Simulation summary

the Σ33 (714)[11-2] symmetric tilt grain boundary in CsCl-type RuAl; r2SCAN; shortest Al–Al interatomic distance: 2.54 Å; closest Al-Ru approach: 2.36 Å; shortest Ru–Ru interatomic distance: 2.39 Å
pristine (0001) facet of Co, ordered monolayer of the phosphonic acid C6H7O3P (R-PO(OH)2 → RPO3* + H2, R = phenyl), 3.81 × 10¹⁴ molecules/cm², 2 per cell; optB88-vdW on rev-vdW-DF2 geometries (remark: not checked against measurements; uncertain by about 0.2 μB); adsorbate-induced shift in the spin moment of the FM slab: 0.2 μB per molecule
aqueous conversion of [Fe(C2H4NO2)(H2O)4]²⁺ (octahedral, sextet, ligand bound by 1 O on N and 1 carbonyl O, protonated at amide N) to [Fe(C2H4NO2)(H2O)5]²⁺ (pentagonal bipyramidal, sextet, ligand bound by 1 O on N and 1 carbonyl O, protonated at amide N), balanced by liquid water; ligand, in any protonation state: acetohydroxamate; r2SCAN-D4/SMD//B3LYP-D4 with no outer waters (remark: not checked against measurements); standard free energy change ΔG° at 25 °C: 16.1 kJ/mol
wurtzite AlN with Zn on 8.33% of the cation sites and Sn on 8.33% of the cation sites, stress-free, one quasi-random Al40Zn4Sn4N48 cell, single domain; LDA (remark: not checked against measurements); elastic constant C11: 364 GPa; elastic constant C12: 139 GPa; elastic constant C13: 112 GPa; elastic constant C33: 346 GPa; elastic constant C44: 101 GPa
the reaction SiCl4* → SiCl3* + Cl* on Cu(111); optB88-vdW//rev-vdW-DF2 (remark: the same calculation in rev-vdW-DF2 missed its lab check); E_TS − E_IS, with the adsorbed reactant as initial state: 0.84 eV; saddle-point energy with respect to the gaseous reactant: 0.33 eV
GaInO4Zn (space group P2/m), W atom occupying an In lattice site complexed with a Zn monovacancy, Ga and Zn ordered in rows, charge +2, spin 1/2, on the In site with 6 O at a mean 2.19 Å, about C1 symmetry, nucleus: Zn with 4 O at 1.97 to 2.00 Å, 2.0 Å from the atom with the most spin; HSE06 (remark: not fully relaxed; the isotropic part lacks core polarization); ⁶⁷Zn isotropic hyperfine interaction A_iso: -15.8 MHz; axial component (A∥ − A_iso)/2 of the ⁶⁷Zn hyperfine tensor: -0.94 MHz
diamond cubic Si, Ga substitutional complexed with an interstitial F atom, charge 0, atom: Ga with 1 F at 1.99 Å and 3 Si at 2.35 to 2.36 Å, part of the defect; r2SCAN ΔSCF (remark: such values missed their lab check, which had only other elements; one k-point can split like atoms by about 0.3 eV); Ga 2p BE shift referenced to the gallium-on-silicon defect with charge -1: 1.05 eV; Ga 2p initial-state CLS vs. Ga_Si (q = -1): 0.78 eV; final-state relaxation contribution to the Ga 2p BE shift (reference: Ga on the Si sublattice at charge -1): 0.27 eV
5-coordinated surface site of ScF3 (100), reaction Sc* + 3 F* + 3 SiBr4(g) → Sc vacancy + ScBr3(g) + 3 SiFBr3(g) at a top Sc atom (originally bonded to 5 F), simulation cell with a 1.62 nm² cross-section parallel to the surface; RPBE//r2SCAN+rVV10 (remark: r2SCAN+rVV10 missed its lab check on which materials etch; the vacancy's form may be peculiar to r2SCAN+rVV10); ΔE_rxn per atom removed (overall reaction): 3.71 eV
P→Al substitution (P in place of Al) at the Σ3 (111)[1-10] symmetric tilt GB in CsCl-structure RhAl, 0.61 nm² per solute atom; RPBE (remark: not checked against measurements; the fracture surfaces are metastable); Rice-Wang change in work of separation per solute atom, solute at its most stable site on either fracture surface (negative if embrittling): -1.46 eV
the coincidence interface of NiAl(110) with N-terminated wurtzite AlN(000-1), matched at 8:11 surface cells, rotated by 12.4°, AlN strained by 3.7% and -2.7%; r2SCAN (remark: an idealized interface; the partner is strained, as a thick film wouldn't be; a lower structure may exist); shortest Al-Al distance across the interface: 2.65 Å; shortest Al–N interatomic distance across the interface: 1.88 Å; shortest Ni–Al interatomic distance across the interface: 2.72 Å; shortest Ni–N interatomic distance across the interface: 1.98 Å
HF + Ge(OH)3(OGeF3) reaction yielding GeF4 + Ge(OH)4 in water, 1 M in pure H2O, no dissociation, no explicit solvent waters; DLPNO-CCSD(T)/CBS//B3LYP-D4 plus ωB97M-V/SMD solvation (remark: checked against only a few measurements; the continuum hydrates HF too weakly); ΔG of reaction (25 °C): -4.1 kJ/mol
Au2InZr2 (space group P4/mbm), r2SCAN-optimized geometry; r2SCAN + Boltzmann transport with a constant mean free path (remark: not checked against measurements); transverse Lorentz-force magnetoresistance Δρ/ρ (mean over three axes, B × MFP = 100 T nm): 1.5 %; transverse Lorentz-force magnetoresistance Δρ/ρ (mean over three axes, B × MFP = 1000 T nm): 40 %; orbital magnetoresistance with field parallel to current (average of three axes, B times mean free path = 100 T nm): 0.59 %; orbital magnetoresistance with field parallel to current (average of three axes, B times mean free path = 1000 T nm): 12 %
amorphous In-Ga-Zn oxide (In:Ga:Zn = 4:1:1), O atom (bonded to 2 In and 2 Zn at 2.04 to 2.26 Å), defect-free, quenched sample 3; r2SCAN (remark: such values missed their lab check; a learned potential made the glass); NQCC C_Q for ¹⁷O: -2.29 MHz; η_Q: 0.69
N at the coincidence interface of Rh(111) with β-Si3N4(0001), one solute atom per 1.56 nm², matched at 25:3 surface cells, rotated by 30°, Si3N4 strained by 2% and 2%; RPBE (remark: not checked against measurements; an idealized interface, with no sites tried inside the Si3N4); segregation energy from interstitial solution in bulk rhodium to the energetically most favourable site (negative if bound): -1.28 eV
AlNi (space group Pm-3m), free-standing (100) slab, 0.72 nm thick,, atomic layers: 5, termination: Al on both faces; RPBE on rescaled r2SCAN geometries (remark: a slightly lower magnetic state may exist); N(E_F): 0.675 states/(eV atom)
Si0.5Ge0.5(100)-(2×1) with its dimer atoms each bearing one Cl, etch step (*Ge)(*GeCl)(*Si)SiCl → the surface without it + SiCl2(g) (SiCl2 leaving, with its neighbour's Cl), simulation cell with a 1.22 nm² cross-section parallel to the surface; HSE06-D3(BJ)//r2SCAN+rVV10 (remark: r2SCAN+rVV10 missed its lab check on barriers; a lower path may exist; for the first to leave a perfect terrace; one random arrangement of the alloy; other bonds change too; the products lie above the transition state; the saddle covers only part of the step); max_(i<j) (E_j − E_i) along the reaction path, including desorption: 4.55 eV
Hf(OtBu)4 adsorbed on amorphous Al2O3 with 7.2 OH per nm², molecular adsorption, coverage 0.45 nm⁻²; r2SCAN+rVV10 (remark: not checked against measurements; partly dissociated, with a bond stretched by over 18%; one small patch, and a learned potential made the glass; the surface is metastable, as it has a lower form; a bond of the surface opens); energy of adsorption, negative when adsorption is favorable: -2.14 eV
Pb5Rh4 (space group Fmmm), r2SCAN-optimized geometry with lattice parameters a < b < c; r2SCAN + Boltzmann transport with a constant mean free path (remark: this method missed its lab check; a component's sign depends on the scattering that is assumed); low-field ordinary Hall constant at 295 K for a field applied along the a direction (positive if hole-like): 5.29 ×10⁻¹⁰ m³/C; 295 K ordinary Hall coeff. (low field, B along b, − for electrons, + for holes): 0.602 ×10⁻¹⁰ m³/C; ordinary weak-field Hall coefficient at 295 K with the field along the c axis (negative for electron-like carriers): 4.36 ×10⁻¹⁰ m³/C; ordinary R_H at 295 K (low-field limit, directional average, negative if electron-like): 3.42 ×10⁻¹⁰ m³/C
5-layer stack of WSe2 in AbA BcB CaC BcB CbC stacking, stacking notation starts at the bottom, capitals mark anions; HSE06 on r2SCAN+rVV10 geometries (remark: not checked against measurements); mean electrostatic potential at the atomic positions in layer 2 referenced to that in layer 1 (bottom layer counted first): -37.1 mV; mean electrostatic potential at the atomic positions in layer 3 referenced to that in layer 2 (bottom layer counted first): -44.5 mV; mean electrostatic potential at the atomic positions in layer 4 referenced to that in layer 3 (bottom layer counted first): 43.8 mV; mean electrostatic potential at the atomic positions in layer 5 referenced to that in layer 4 (bottom layer counted first): -7.2 mV
polar orthorhombic (Pca21) HfO2 with Fe on 12.5% of the cation sites and compensating vacancies on 3.12% of the O sites, stress-free, one quasi-random Hf28Fe4O62 cell, uniform polarization reversal with the polar and spacer layers swapping roles; r2SCAN+rVV10 (remark: an electronic state is unsure); average relative displacement of anions and cations on polarization reversal: 0.500 Å; effective charge per anion over the polarization reversal path: -1.93 e
Σ59 (3 3 10)[1-10] symmetric tilt grain boundary in bcc Mo; PBEsol (remark: not checked against measurements); work of separation (W_sep): 4.77 J/m^2
NZr (space group Fm-3m), 1/2[1-10](110) slip, ε_⊥ = −3% (tension positive), energies as enthalpies at the resulting constant normal stress; r2SCAN (remark: not checked against measurements); unstable stacking fault energy γ_usf with relaxation only normal to the slip plane: 2011 mJ/m²; normalised shear displacement at the peak of the γ-line, out-of-plane relaxation only: 0.5; ideal shear strength (atoms relaxed only normal to the slip plane): 29.37 GPa
gamma-TiH (space group P42/mmc), r2SCAN structure; r2SCAN (remark: the lattice has imaginary phonons at 295 K in one or more functionals); ρλ along the a axis at constant λ: 24.5 ×10⁻¹⁶ Ω m²; c-axis ρ₀λ figure of merit in the constant-mean-free-path approximation: 8.58 ×10⁻¹⁶ Ω m²; ρ·λ (constant-MFP model, with ρ taken as 3/Tr σ): 15.1 ×10⁻¹⁶ Ω m²
Nb (space group Im-3m), free-standing wire, 0.57 nm across and running along [111],, 4 atoms per unit cell; RPBE on rescaled r2SCAN geometries; N(E_F): 1.19 states/(eV atom)